an In-vacancy defect near the interface of pseudomorphically strained In<sub>0.5</sub>Ga<sub>0.5</sub>As on InP(001) (2.2 Å into the In0.5Ga0.5As from interface 1, at a site bonded to 4 As) was studied in TASK (remark: one site in one model; a metastable level in HSE06; a nearby site is lower; a lower state of another sort isn't counted; the same calculation in HSE06 missed its lab check), where its -2/-3 CTL relative to the In<sub>0.5</sub>Ga<sub>0.5</sub>As VBM equals 0.53 eV. Within TASK, a Ga dangling bond with As, As, O back bonds plus an extra S, near the interface of Al<sub>2</sub>O<sub>3</sub> and cation-terminated In<sub>0.5</sub>Ga<sub>0.5</sub>As(001) (0.4 Å into the In0.5Ga0.5As from interface 1, the upper cation-terminated (001) face of In0.5Ga0.5As against Al2O3) (remark: one site in one model; a lower structure may be missing; the passivant also bonds to other atoms; the same calculation in HSE06 missed its lab check) is found to have a +1/-1 CTL relative to the In<sub>0.5</sub>Ga<sub>0.5</sub>As VBM of 0.09 eV.